At the HSE06-D3(BJ)//r2SCAN+rVV10 with a ωB97M-V cluster correction level, the etch step (*N)2(*NH)Si(OH) + H2O(g) + NH3(g) → (*N)(*NH)Si(OH)2 + *NH + NH3(g) (H2O breaking the Si-N back bond (to *N), with NH3 as the proton's relay) on β-Si3N4(0001) with 6.0 NH2 and 6.0 NH per nm² (1.50 nm² cell) (remark: not checked against measurements; a better way to the gas may need less) shows a desorption energy of the gaseous product of 0.31 eV.